## triclinic BrO47Ru11Tc (No. 1)
optB86b-vdW results
magnetic moment per atom: 0.0 μB/atom